Compound	Symmetry	Functional	G-modulus [GPa]	Young's modulus E [GPa]
MnSc15C8	P3m1	DFT-r2SCAN	33	87